Computed values

DFT (r2SCAN) predicts that Mn substituting for Ti (next to 5 C and 1 N) in TiNbCN (space group C2/m) (1 in 12) has a lattice constant a of 9.765 Å, a lattice constant b of 4.362 Å, a lattice constant c of 8.770 Å, a mean distance from the doped site to its 6 nearest neighbours of 2.198 Å and a change in volume per atom of -0.043 %.
hybrid DFT (HSE06) gives CuGa3In (space group P2_1/m) (remark: doubtful: it includes the strain energy of another functional's geometry) an energy of formation of -0.01 eV per atom.
r2SCAN+SOC predicts that tin substituting for gallium in AlGa2Pt2 (space group P-3m1) (1 out of 18) (remark: doubtful: it includes the strain energy of another functional's geometry) has a substitution energy of 0.74 eV.
HSE12 gives GeIrTi (space group Pnma) a density of states within about 0.4 eV of the Fermi level of 0.457 states/eV per atom.
r2SCAN+rVV10 predicts that BiBrMnSe2 (space group Pnma) (remark: not the ground state; doubtful: it includes the strain energy of another functional's geometry) has an energy of formation of -0.84 eV per atom.
hybrid DFT (HSE06) predicts that monazite-type lanthanum orthoarsenate has a theoretical widest gap near the Fermi level of 6.410 eV and a theoretical gap between filled and empty levels of 6.410 eV.
BEEF-vdW predicts that CdHgZn3Te5 (space group R3m) has a mean electron mass of 0.04 electron masses.
hybrid DFT (HSE06) gives the PtSn6Sr2(10-10) surface (space group P-3m1) (11.6 Å thick layer) a work function of 3.17 eV.